Calculated properties

monoclinic PuLiBr$_4$ (space group No. 10) by r²SCAN+rVV10 => electron DOS effective mass 27 m0, N$_C$ (300 K) 3.4e+21 cm^-3, ΔE to next CB (same spin) 0.21 eV, m*$_{DOS}$,h 30 m0, N$_V$ (300 K) 4.1e+21 cm^-3, E(VB) − E(VB−1) in the spin channel of the valence-band maximum 0.09 eV